Simulation summary

We ran DFT-PBE on AuAg (space group Imma) and found that its formation enthalpy is -0.1 eV/atom. Measurements on Ag0.5Au0.5 (alloy, Fm-3m) find a formation enthalpy of -0.95 kcal/mol (solid solution).
When CoAl2 (space group P-3m1) is calculated with DFT-r2SCAN, the formation enthalpy is -0.2 eV/atom.
We ran MACE-MPA-0 (machine-learned potential) on TiGaO3 (space group R3c) and found that its formation enthalpy is -2.4 eV/atom.
When L12 Fe3Ge is calculated with DFT-PBE, the formation enthalpy is -0.1 eV/atom.
When ScAl3N4 (space group Cm) is calculated with DFT-PBE (remark: doubtful: it includes the strain energy of another functional's geometry), the formation enthalpy is -1.3 eV/atom.
We ran MACE-MPA-0 (machine-learned potential) on KLiTa2Se6 (space group R3) and found that its formation enthalpy is -0.7 eV/atom.
When BaSiCO (space group P3m1) is calculated with SevenNet-l3i5 (machine-learned potential), the formation enthalpy is 0.2 eV/atom.
We ran PET-OMat-S+D3(BJ) (machine-learned potential) on YScGa2N4 (space group I-4) and found that its formation enthalpy is -1.1 eV/atom.
We ran PET-MAD-S 1.6+D3(BJ) (machine-learned potential) on InGaSb2 (space group P3m1) and found that its formation enthalpy is -0.2 eV/atom.
When KIn2Ga (space group F-43m) is calculated with DFT-r2SCAN, the formation enthalpy is 0.0 eV/atom.
When SiSn (space group C2/c) is calculated with PET-OMAD-S (machine-learned potential), the formation enthalpy is 0.1 eV/atom.
We ran SevenNet-0 (machine-learned potential) on Ti2Nb3C2N3 (space group Amm2) and found that its formation enthalpy is -0.8 eV/atom.
We ran DFT-PBE on Sr2ZrSnO6 (space group P4/mcc) and found that its formation enthalpy is -2.7 eV/atom.
When SbAlP2 (space group R3m) is calculated with PET-MAD-S 1.6 (machine-learned potential), the formation enthalpy is -0.2 eV/atom.
We ran MACE-MPA-0 (machine-learned potential) on B5AlN6 (space group R3) and found that its formation enthalpy is -1.1 eV/atom.
When Hf3S4Se2 (space group Cm) is calculated with DFT (LDA) (remark: doubtful: it includes the strain energy of another functional's geometry), the formation enthalpy is -1.6 eV/atom.